First-principles data

Task: estimate the DFT-r2SCAN result for the (10-12) surface plane of CaHgSn in P63mc, hexagonal.
Answer: surface energy 0.68 J/m²

Task: estimate the DFT-r2SCAN result for double perovskite Ca2ScSbO6.
Answer: energy of formation -2.97 eV per atom

Q: What does HSE06+D3 give for Nd4O4Se3 in Amm2, orthorhombic (remark: 4f moments left out)?
A: The net moment is 0.00 μB per atom.

Task: estimate the DFT-r2SCAN result for the (1 0 0) surface plane of calcium-ferrite-type CaCr2O4.
Answer: ionization potential 2.79 eV

Task: estimate the r2SCAN+rVV10 result for TlLaTe4 in P4/nbm.
Answer: volume 34.8 Å³ per atom

Q: What does r2SCAN+rVV10 give for the (1 3 0) surface plane of NaSn3Se4 in Cmmm, orthorhombic?
A: The surface energy is 0.36 J/m².

Task: estimate the DFT-r2SCAN result for Tl2GeO3 in Cmc21, orthorhombic.
Answer: volume 18.8 Å³ per atom

Task: estimate the r2SCAN+rVV10 result for LiSn2Te3 in Immm, orthorhombic.
Answer: energy of formation -0.48 eV per atom